Computed values

hexagonal Ti4InSnC2 [P-6m2, hexagonal] / SCAN / DOS near EF (about ±0.2 eV): 0.349 states/eV per atom
tetragonal Sc2HfCu [P4/mmm, tetragonal], +1% strain along [001], no Poisson relaxation / DFT-LDA / DOS near EF (about ±0.2 eV): 0.993 states/eV per atom / average vF: 2.866 10⁵ m/s
tetragonal ZrNi2P2 [I4/mmm, tetragonal], biaxial ε∥ = +1%, (100) plane / HSE12s / DOS near EF (about ±0.2 eV): 0.181 states/eV per atom / strain energy: 2.854 meV atom⁻¹ / ⟨σ∥⟩ (tension positive): 3.625 GPa
Ir2Si3 [P-3m1], on the lattice of Co2Si3 / r²SCAN / DOS near EF (about ±0.2 eV): 0.166 states/eV per atom / direction-averaged Drude plasma frequency: 4.598 eV / bare in-plane plasma frequency ωp,ab: 4.842 eV / c-axis Drude plasma frequency: 4.067 eV / orientation-averaged ρλ product: 18.68 10⁻¹⁶ Ω m² / in-plane ρλ product: 17.84 10⁻¹⁶ Ω m²